Computed values

Crystal  Case  Functional  Remark  ¹⁷O NMR quadrupolar coupling parameter C_Q [MHz]
a-InGaZnO4 model prepared by cooling at 270 K/ps  O atom (bonded to 1 In and 2 Ga; 3.26 Å from the defect) at an O vacancy (charge +2; the missing O was bonded to 3 In and 1 Ga; nearest metals In at 2.0 Å, In at 2.2 Å, Ga at 2.8 Å, In at 2.8 Å and In at 3.5 Å)  HSE06 on r2SCAN geometries  such values missed their lab check; a learned potential made the glass; the structure isn't a minimum in HSE06; includes a lasting rearrangement of the glass  5.90